Simulation summary

1. HfO2(-111) (monoclinic, clean surface), surface Hf atom (bonded to 6 O, and to Si of the adsorbate; 1.1 Å below the adsorbate-free surface's top heavy atom) beside the adsorbed product of the step SiCl3* → SiCl2* + Cl* (earlier: Si2Cl6 dissociates at its bond to SiCl3; SiCl3 = trichlorosilyl), adsorbed at an areal density of 0.76/nm²: HSE06 ΔSCF on r2SCAN+rVV10 geometries (remark: its lab check passed, but had no case like this; the product may have lower forms; less sure for a transition metal in a compound) Hf 4f7/2 CLS relative to the substrate component 0.01 eV